Simulation summary

anticotunnite Mg2Si by GGA-PBEsol → density of states within about 0.4 eV of the Fermi energy 0.228 states/eV per atom
ScPt2Zn3 (P6/mmm), neutral Zn antisite on the Pt site (Zn_Pt), 36 atoms/cell by LDA → density of states within about 0.4 eV of the Fermi energy 0.491 states/eV per atom
Ba2Sr3InGa5 (P-6m2) by r²SCAN → density of states within about 0.4 eV of the Fermi energy 0.583 states/eV per atom
L12 MnPt3 (Pm-3m), Ir substituting for Pt, 16.7% Ir by LDA → density of states within about 0.4 eV of the Fermi energy 0.917 states/eV per atom, spin polarization near EF 44.62 %, total spin moment ms of the cell 7.567 μB, maximum atom-resolved spin moment 3.328 μB
Y2AgCu4Ga3 (C222), Sn incorporated on the Ga sublattice (Sn_Ga) (4-fold site), substituted fraction x = 1/9 by r²SCAN → density of states within about 0.4 eV of the Fermi energy 0.494 states/eV per atom
AuSnSb (P213) by LDA → density of states within about 0.4 eV of the Fermi energy 0.402 states/eV per atom
Au4Cu2Li3 (C2/m) by GGA-PBEsol → density of states within about 0.4 eV of the Fermi energy 0.255 states/eV per atom, arithmetic mean of the Voigt and Reuss shear moduli 35.12 GPa, aggregate Young's modulus Y (VRH) 94.40 GPa, highest zone-center phonon frequency of the computed cell 411.8 1/cm, isotropic Poisson ratio (VRH) 0.344, polycrystalline longitudinal sound velocity 3.506 km s⁻¹
PtIn5 (I4/mcm) by rev-vdW-DF2 → density of states within about 0.4 eV of the Fermi energy 0.288 states/eV per atom
Sc2Pt3CuSi4 (P-4m2) by HSE → density of states within about 0.4 eV of the Fermi energy 0.369 states/eV per atom
La2Pt3NiSi4 (P-4m2), neutral Pt antisite on the La site (Pt_La), 30 atoms/cell by HSE → density of states within about 0.4 eV of the Fermi energy 0.369 states/eV per atom
HfTi4S4Se6 (P3m1), Sb incorporated on the Ti sublattice (Sb_Ti) (site 2 of 4), 6.25% Sb-doped by r2SCAN+D3(BJ) → density of states within about 0.4 eV of the Fermi energy 0.283 states/eV per atom
Ni3CuAl4 (Im-3m), Cd substituting for Al, 1 in 16 by r²SCAN → density of states within about 0.4 eV of the Fermi energy 0.356 states/eV per atom
Zr2AgAl2 (P4/mbm) by HSE → density of states within about 0.4 eV of the Fermi energy 0.363 states/eV per atom
La3YSb4 (Cmmm) by BLYP → density of states within about 0.4 eV of the Fermi energy 0.168 states/eV per atom
SrLaAuGe (F-43m) by r2SCAN+D3(BJ)+SOC → density of states within about 0.4 eV of the Fermi energy 0.293 states/eV per atom
RuRhPt2Al4 (P4mm), Au incorporated on the Ru sublattice (Au_Ru), substituted fraction x = 1/4 by HSE → density of states within about 0.4 eV of the Fermi energy 0.260 states/eV per atom
Ti4As3 (I-43d), neutral As antisite on the Ti site (As_Ti), 28 atoms/cell by HSE → density of states within about 0.4 eV of the Fermi energy 0.489 states/eV per atom
TiIr6Rh (Fm-3m), Fe incorporated on the Rh sublattice (Fe_Rh), substituted fraction x = 1/4 by GGA-PBEsol → density of states within about 0.4 eV of the Fermi energy 0.849 states/eV per atom, spin polarization near EF 1.59 %, maximum atom-resolved spin moment 2.106 μB
Ga3Al3P5Sb (P3m1) by GGA-PBEsol → density of states within about 0.4 eV of the Fermi energy 0.089 states/eV per atom
Ca2Ru2O7 (I41/amd), F incorporated on the O sublattice (F_O) (next to 2 Ru), substituted fraction x = 1/28 by MS1 → density of states within about 0.4 eV of the Fermi energy 0.624 states/eV per atom
Ti3NbN4 (Pm-3m) by optB86b-vdW → density of states within about 0.4 eV of the Fermi energy 0.454 states/eV per atom
Mn2AgAl3 (P4/mmm), neutral Al vacancy defect (Vac_Al) (next to 4 Al and 8 Mn), 24 atoms/cell by GGA-PBEsol → density of states within about 0.4 eV of the Fermi energy 0.520 states/eV per atom, spin polarization near EF -29.22 %, total spin moment ms of the cell 18.38 μB, maximum atom-resolved spin moment 2.350 μB
Y3Au7Ga4 (P-1), neutral Y vacancy defect (Vac_Y) (site 2 of 2), 28 atoms/cell by GGA-PBEsol → density of states within about 0.4 eV of the Fermi energy 0.468 states/eV per atom
TiRu2IrCo4 (C2/m), neutral Ti vacancy defect (Vac_Ti), 32 atoms/cell by HSE12 → density of states within about 0.4 eV of the Fermi energy 0.324 states/eV per atom, spin polarization near EF 5.48 %, maximum atom-resolved spin moment 2.314 μB
Sr2Pt3NiAl4 (C222), Hf substituting for Sr, 1 in 6 by BEEF-vdW → density of states within about 0.4 eV of the Fermi energy 0.574 states/eV per atom
ZrTiW2Si8 (C222), neutral Si vacancy (next to 9 Si, 1 Ti, 2 W and 2 Zr), 24-atom cell by AM05 → density of states within about 0.4 eV of the Fermi energy 0.331 states/eV per atom
Co2Si (Pnma), Ni substituting for Si, 1 in 8 by GGA-PBEsol → density of states within about 0.4 eV of the Fermi energy 1.076 states/eV per atom, spin polarization near EF -20.07 %, total spin moment ms of the cell 8.869 μB, maximum atom-resolved spin moment 0.932 μB
YbRh2Si2 (I4/mmm), Pd incorporated on the Rh sublattice (Pd_Rh), substituted fraction x = 1/10 by r²SCAN (remark: doubtful) → density of states within about 0.4 eV of the Fermi energy 2.136 states/eV per atom
Nb2IrRh (P4/mmm), Ni incorporated on the Rh sublattice (Ni_Rh), 25% Ni-doped by LDA (VWN) → density of states within about 0.4 eV of the Fermi energy 0.828 states/eV per atom
TiRuAl5 (P4/mmm), Au incorporated on the Ru sublattice (Au_Ru), substituted fraction x = 1/4 by r2SCAN+SOC → density of states within about 0.4 eV of the Fermi energy 0.396 states/eV per atom
Ga3NAsSb (Cm), neutral Sb antisite on the Ga site (Sb_Ga) (site 1 of 3), 36 atoms/cell by HSE → density of states within about 0.4 eV of the Fermi energy 0.126 states/eV per atom
BaAgIn6 (P4/mmm), Pd incorporated on the Ag sublattice (Pd_Ag), substituted fraction x = 1/4 by HISS → density of states within about 0.4 eV of the Fermi energy 0.287 states/eV per atom